Computed values

wurtzite BeO [P63mc], interstitial N, charge -1; DFT (PBEsol); on-site force constant of N along the softest direction 17.5 eV/Å²; N self-force constant in the principal direction of intermediate stiffness 33.7 eV/Å²; on-site force constant of N along the stiffest direction 46.9 eV/Å²